Computed values

Within rev-vdW-DF2, W(110) with adsorbed SiF2(CH3)2 is found to have a ΔE_ZPE,ads of 0 eV, a net adsorbate charge (Bader partitioning of the electron density) of -0.08 e, an adsorption-induced work function change at a coverage of one adsorbate per 1.14 nm² of -0.46 eV and a highest harmonic vibrational frequency of the adsorbate of 3025 cm^-1.
Within rev-vdW-DF2, NH3 adsorbed on Ru/Si-terminated CsCl-type RuSi(110) is found to have a ΔE_ZPE,ads of 0.11 eV, a net adsorbate charge (Bader partitioning of the electron density) of 0.14 e, an adsorption-induced work function change at a coverage of one adsorbate per 0.97 nm² of -0.95 eV and a highest harmonic vibrational frequency of the adsorbate of 3447 cm^-1.